According to r2SCAN, Cd4Al2AsPN8 [Pm] has an E_f of -0.40 eV/atom.
According to PBEsol, KNaSnF₆ [P312] has an E_f of -2.73 eV/atom.
According to MACE-MPA-0 (machine-learned potential), CdNiSnSe₄ [I-4] (remark: not the ground state) has an E_f of -0.33 eV/atom.
According to r²SCAN+D3(BJ)-ATM, LaCu₂Al [P6₃/mmc] has an E_f of -0.32 eV/atom.
According to r2SCAN, Hg₂CdTe₃ [Imm2] has an E_f of -0.32 eV/atom.
At the LDA level, CsTlAg₂Br₃Cl [P1] shows an E_f of -1.02 eV/atom.
According to r2SCAN, Mo2Ru3Ir2Rh [Amm2] has an E_f of -0.25 eV/atom.
At the HSE06 level, Mo₃In [Pm-3n] shows an E_f of 0.19 eV/atom.
At the PET-OMat-S (machine-learned potential) level, ZnHg3SeTe3 [R3m] shows an E_f of -0.23 eV/atom.
According to SevenNet-0 (machine-learned potential), ordered ZnAl₀.₅Ga₁.₅O₄ [R-3m] has an E_f of -2.02 eV/atom.
According to PBEsol, CdGaSbTe [R3m] has an E_f of -0.22 eV/atom.
According to PBEsol, Mg₃TaPd₄ [P4/mmm] has an E_f of -0.59 eV/atom.